crystal & space group & theory & magnetization [T] \\
\hline
Sr$_{2}$MnTiO$_{6}$ & Fm$\bar{3}$m, no. 225 & r2SCAN+U & 0.00 \\
CoO & P1 & r2SCAN+U & 0.00 \\